{"formula": "KSbO2", "sg": "C2/c", "xc": "TASK", "calculated energy band gap [eV]": 3.15}
{"formula": "InAuNiPd", "sg": "Pmmm", "xc": "OFR2", "DOS within ~0.2 eV of EF [states/eV per atom]": 0.278}
{"formula": "TiMoC2", "sg": "R3m", "xc": "BLYP", "average volume per atom [Å^3/atom]": 10.7}
{"formula": "TaGeSi", "sg": "I4mm", "xc": "hybrid DFT (HSE06)", "average volume per atom [Å^3/atom]": 15.3}
{"formula": "ordered Mg0.5Zn0.5SiO3", "sg": "I222", "xc": "r2SCAN+D3(BJ)-ATM", "⟨ε∞⟩": 2.427, "isotropically averaged refractive index n(λ → ∞)": 1.558}
{"formula": "MgSr2BaO", "sg": "P4/mmm", "xc": "DFT-LDA", "enthalpy of formation [eV/atom]": -1.22}
{"formula": "Ta3Ni", "sg": "P4/mmm", "xc": "rev-vdW-DF2", "average volume per atom [Å^3/atom]": 16.2}
{"formula": "PbBa2F6", "sg": "Immm", "case": "(010) plane strained biaxially by +1.6%", "xc": "DFT (r2SCAN)", "strain-induced change in total energy [meV per atom]": 3.025, "⟨σ∥⟩ (tension positive) [GPa]": 1.587}
{"formula": "Sc2Sn", "sg": "P63/mmc", "xc": "r2SCAN+rVV10", "enthalpy of formation [eV/atom]": -0.63}
{"formula": "Y6AlGaN2", "sg": "Fm-3m", "xc": "HISS", "DOS within ~0.4 eV of EF [states/eV per atom]": 0.339, "G_VRH [GPa]": 76.96, "Hill Young's modulus EH [GPa]": 183.0, "ω_max(Γ) of the simulation cell [cm^-1]": 450.0, "energy relative to the composition-weighted average of Y3GaN and Y3AlN in their Pm-3m forms [meV per atom]": 0.239, "νH": 0.189}
{"formula": "Al2GaP3", "sg": "P3m1", "xc": "DFT (PBEsol)", "lattice constant a [angstrom]": 3.861, "c [angstrom]": 9.455, "volumetric mass density [g cm⁻³]": 2.946, "mean nearest-neighbour (NN) spacing [angstrom]": 2.363, "minimum first-shell coordination distance d_min of Ga [angstrom]": 2.359, "longest Ga–X distance (X = first-shell neighbor) [angstrom]": 2.363}
{"formula": "half-Heusler TiPtGe", "sg": "F-43m", "case": "+1.5% biaxial strain in the (110) plane", "xc": "hybrid DFT (HSE06)", "calculated lowest direct bandgap [eV]": 2.409}
{"formula": "SnZnCu2S3Se", "sg": "P1", "case": "ε_[010] = -1%, uniaxial", "xc": "DFT (PBEsol)", "strain-induced change in total energy [meV per atom]": 0.312, "longitudinal stress in uniaxial tension (+) or compression (−) [GPa]": -0.491}
{"formula": "ScLiCs2Cl6", "sg": "Fm-3m", "xc": "DFT (r2SCAN)", "enthalpy of formation [eV/atom]": -2.38}
{"formula": "Pd2Pt", "sg": "P-3m1", "case": "(0001) plane strained biaxially by +2%", "xc": "DFT (r2SCAN)", "average volume per atom [Å^3/atom]": 15.3}
{"formula": "Au5AgAl", "sg": "P4/mmm", "xc": "PBEsol+D3(BJ)", "remark": "doubtful: it includes the strain energy of another functional's geometry", "enthalpy of formation [eV/atom]": -0.11}